First-principles data

pyrite-type SiN2, tungsten substitutional on silicon, sublattice concentration 1/16; AM05; net spin magnetic moment per cell 1.998 Bohr magnetons; max. atomic spin moment m_s 1.456 Bohr magnetons
Ti3Pt3GeSi2 (space group Imm2), neutral titanium vacancy defect (site 2 of 2), 36-atom host supercell; r2SCAN+rVV10; net spin magnetic moment per cell 2 Bohr magnetons; max. atomic spin moment m_s 0.125 Bohr magnetons